First-principles data

We ran r2SCAN on the B<sub>Si</sub>-Li<sub>i</sub> associate in alpha-quartz SiO<sub>2</sub> (P3<sub>2</sub>21, no. 154) (charge 0, C1 but nearly C2 symmetry, local vibrational mode: the highest of 4, mostly of atoms other than the defect's B, in a phonon gap) and found that its KE(O)/KE(mode) for O at 1.52 Å from defect B (higher ratio of 2 such atoms) is 0.26, its proportion of the vibrational mode's kinetic energy carried by an O neighbour 1.52 Å away from the B of the defect (lesser share of 2 such neighbours) is 0.25, its KE(O)/KE(mode) for O at 1.44 Å from defect B (higher ratio of 2 such atoms) is 0.09, its modal KE fraction (nearby Si, maximum of 4 values) is 0.09, its normalized kinetic energy distribution (KED) weight of the Si atom contributing 2nd most to the mode out of 4 nearby is 0.09 and its proportion of the vibrational mode's kinetic energy carried by an O neighbour 1.44 Å away from the B of the defect (lesser share of 2 such neighbours) is 0.07.